Crystal  Symmetry  System  Method  Result  experiment
B2 NiAl  Pm-3m  -  GGA-PBEsol  mass density 6.037 g cm⁻³; average nearest-neighbor distance 2.483 Å; lattice constant a 2.867 Å; mean Ni-site bond distance (CN = 8) 2.483 Å  density 5.86 g/cm³, a = 2.89 Å (β, CsCl type, 298 K)
Ag5Zn8  I-43m  +3% uniaxial strain along [111], other dimensions held  GGA-PBEsol  calculated E_gap 0.00 eV  unstrained Ag5Zn8 (I-43m): band gap 0 eV (metallic, no gap)